Calculated properties

1. clean, OH-free siloxane surface of α-quartz SiO2(0001), reaction NH3 → NH2* + H* (dissociative adsorption), 1.44 nm² surface cell: r²SCAN+rVV10 (remark: one edge is a state of the slab's back) highest occupied level of the slab (before the step, relative to vacuum) -8.78 eV, lowest unoccupied level of the slab (before the step, relative to vacuum) -2.26 eV
2. (100)-oriented Si0.5Ge0.5 with a 2×1 surface whose dimer atoms each carry one Cl, etch step (*Si)2SiCl2 + H(g) → (*Si)SiHCl2 + *Si• (H• breaking the Si-Si back bond; once the site has reacted with 1 Cl2), at a site with one Si that starts bonded to Cl at 2.04, Cl at 2.06, Si at 2.33 and Si at 2.33 Å, whose 2.33 Å bond breaks, 1.22 nm² cell: r²SCAN+rVV10 (remark: includes the strain of a crowded layer; its k-points omit Γ, so the gap may be too wide; one random arrangement of the alloy) highest occupied level of the slab (before the step, relative to vacuum) -6.28 eV, lowest unoccupied level of the slab (before the step, relative to vacuum) -4.85 eV, highest occupied level of the slab (after the step, with any gaseous product gone, relative to vacuum) -5.89 eV, lowest unoccupied level of the slab (after the step, with any gaseous product gone, relative to vacuum) -4.95 eV
3. Cl-Si(100) surface (2×1, 1 Cl on each dimer atom), etch step (*Si)2(*SiCl)SiCl + Cl2(g) → (*Si)2SiCl2 + *SiCl2 (Cl2 breaking the Si-Si dimer bond; biaxially strained by +2%), 1.23 nm² supercell: r²SCAN+rVV10 (remark: its k-points omit Γ, so the gap may be too wide) highest occupied level of the slab (before the step, relative to vacuum) -6.37 eV, lowest unoccupied level of the slab (before the step, relative to vacuum) -4.91 eV